Calculated properties

According to LAK on r2SCAN geometries, an O atom (bonded to 2 Ga and 1 Zn; 2.94 Å from the defect) at an O vacancy (charge 0; the missing O was bonded to 2 In and 1 Ga; nearest metals In at 1.9 Å, In at 1.9 Å, Ga at 3.0 Å, In at 3.1 Å and Ga at 3.5 Å) in amorphous InGaZnO4 (remark: such values missed their lab check; a learned potential made the glass; the sign means little, as η is near 1) has an electric quadrupole coupling constant C_Q of the O-17 nucleus of 2.82 MHz.